DFT results

According to HSE06 hybrid DFT, LiAgIn2Te4 in Pc has a calculated least direct gap of 1.67 eV.
At the HSE06 hybrid DFT level, Y2ThGe4Si8O4 in R-3m shows a calculated band gap of 0.98 eV.